Computed values

## C18H4Cl4As4S4 (space group P-1), +1.5% uniaxial strain along [001]
r2SCAN+D3(BJ) results
conduction-band effective mass: 2.44 m₀

## YSiNO2 (space group Imma)
DFT (r2SCAN) results
conduction-band effective mass: 0.58 m₀